crystal & case & functional & remark & result \\
\hline
otherwise H-saturated Si(001)(2×1) & reaction SiH2* → Si* + H2(g) (elimination from an adsorbed fragment; the group's H leaves with one of its own H atoms) bridging the two atoms of one dimer (Si and Si), 2.36 nm² simulation cell & RPBE//r2SCAN+rVV10 & not checked against measurements & reaction energy with products at infinite separation 1.39 eV; ΔEr to the adsorbed product state, prior to desorption 1.41 eV; desorption energy of the gas-phase product -0.02 eV \\
reaction Mo((CH3)3CN)2(N(CH3)2)2* → Mo((CH3)3CN)(N(CH3)2)2* + (CH3)3CN* on Mo(110) & - & RPBE//rev-vdW-DF2 & this method puts whole depositions too far uphill & energy of reaction with all species adsorbed separately -2.31 eV \\
CH3C* dissociation into CH3* and C* on the Al-terminated Al3Ta(110) surface & - & RPBE//rev-vdW-DF2 & not checked against measurements & energy of reaction with all species adsorbed separately 0.80 eV \\
Si3N4 in the amorphous state & reaction Si-N + H2 → Si-H + H-N of one molecule with one Si-N bond, one bond chosen as representative, 1.74 Å long, coordination 4 N at the attacked Si and 3 Si at the leaving N, angles to the bond at that N 109° and 130° & r2SCAN on r2SCAN+rVV10 geometries & the same calculation in r2SCAN+rVV10 missed its lab check on reaction energies; a learned potential made the glass; the attacked bond doesn't fully break & energy change on reaction, starting from the free gas and the gas-free glass (negative when favoured) 1.65 eV \\
bond scission in CH3C(CH3)N* yielding CH3C(CH2)N* + H* on hexagonal MoSi2(10-11) terminated by Si atoms & - & optB88-vdW//rev-vdW-DF2 & not checked against measurements & energy of reaction with all species adsorbed separately 0.09 eV \\
bare W(110) & reaction Mo(CO)6 → Mo(CO)6* (between the inhibitors) at a full inhibitor layer of butyl(dimethylamino)dimethylsilane (bound by SiMe2(nBu)(NMe2) → SiC8H20N* + ½ H2; 2.0 per nm²), 1.48 nm² cell & optB88-vdW//r2SCAN+rVV10 & not checked against measurements; the inhibitors move aside, over an unknown barrier & energy change of reaction from isolated reactants to adsorbed products -2.93 eV \\
bare NiSi(010), in the setting Pnma, whose b is the shortest axis & reaction Ru(tmm)(CO)3 → Ru(tmm)(CO)2* + CO* (Ru(tmm)(CO)3 = tricarbonyl(trimethylenemethane)ruthenium) at a full inhibitor layer of aniline (bound by aniline → C6H6N* + H*; 2.7 per nm²), 1.13 nm² cell & optB88-vdW//r2SCAN+rVV10 & not checked against measurements; the slab has a lower form & energy change of reaction from isolated reactants to adsorbed products 0.32 eV \\
Al(CH3CH(CH2)CH3)Cl2(ad) dissociation to Al(CH3CH(CH2)CH3)Cl(ad) + Cl(ad) over Al3Ti(110) (Al termination) & - & optB88-vdW//rev-vdW-DF2 & this method puts whole depositions too far uphill & energy of reaction with all species adsorbed separately 0.24 eV \\
CH3NH2(ads) → CH3(ads) + NH2(ads) on NiSi2(111) with Si termination & - & RPBE//rev-vdW-DF2 & not checked against measurements & energy of reaction with all species adsorbed separately -1.01 eV \\
reaction CH3C(CH3)CHC(CH3)CH3* → Hdmpd* + H* on Ru(10-11) & Hdmpd: 2,4-dimethyl-1,3-pentadiene & optB88-vdW//rev-vdW-DF2 & not checked against measurements & energy of reaction with all species adsorbed separately -0.74 eV \\
PF2* dissociation to PF* + F* on the RhAl(110) surface exposing both Al and Rh & - & RPBE//rev-vdW-DF2 & not checked against measurements & energy of reaction with all species adsorbed separately 0.16 eV \\
reaction HCl* → Cl* + H* on Co/Si-terminated CoSi(100) precovered with 8.5 Cl per nm² & periodic surface cell of 1.17 square nanometres & rev-vdW-DF2 & not checked against measurements; the surface itself rearranges; the layer rearranges into a higher form than its reference, and a lower one may exist & energy of reaction with all species adsorbed separately 0.37 eV \\
CH2CCHC* + O* → CHCCHC* + OH* on Ir(111) & - & optB88-vdW//rev-vdW-DF2 & not checked against measurements & energy of reaction with all species adsorbed separately 0.52 eV \\
clean (100)-oriented TiN surface & reaction Ru(tmm)(CO)3 → Ru(tmm)(CO)2* + CO* (Ru(tmm)(CO)3 = tricarbonyl(trimethylenemethane)ruthenium) at a full inhibitor layer of benzotriazole (bound by benzotriazole → C6H4N3* + ½ H2; 5.0 per nm²), less one molecule per cell,, 1.78 nm² periodic slab model & r2SCAN+rVV10 & not checked against measurements & energy change of reaction from isolated reactants to adsorbed products 1.41 eV \\
borosilicate glass with four B to 15 Si (modelled as Si30B8O72) & reaction Si-O + HF → Si-F + H-O of one molecule with one Si-O bond, mean over 3 typical bonds & PBE0-D3(BJ) on r2SCAN+rVV10 geometries & the same calculation in r2SCAN+rVV10 missed its lab check on reaction energies; the glass is a bond-switching model & energy change on reaction, starting from the free gas and the gas-free glass (negative when favoured) 0.27 eV \\
the reaction N(CH3)2* → CH3NCH2* + H* on N-terminated ε-TaN(10-11) & - & r2SCAN+rVV10//rev-vdW-DF2 & not checked against measurements & energy of reaction with all species adsorbed separately -1.27 eV \\